- bare AlN(10-10), surface Al atom (bonded to 4 N; 0.1 Å above the adsorbate-free surface's top heavy atom) beside reacted F2 (split into 2 × F (on Al)), coverage 1.08 per nm²: r2SCAN ΔSCF on r2SCAN+rVV10 geometries (remark: its lab check passed, but had no case like this; its calibration, in a metal, may not carry over; other products may be lower) Al 2p3/2 BE (vs. E_vac of the adsorbate-free surface, one-point calibration to experiment) 78.34 eV
- pristine am-Al2O3 surface, surface Al atom (bonded to 5 O; 2.4 Å below the adsorbate-free surface's top heavy atom) beside intact adsorbed PH3, coverage 0.90 per nm²: HSE06 ΔSCF on r2SCAN+rVV10 geometries (remark: its lab check passed, but had no case like this; one small patch, and a learned potential made the glass; its calibration, in a metal, may not carry over) Al 2p3/2 BE (vs. E_vac of the adsorbate-free surface, one-point calibration to experiment) 80.23 eV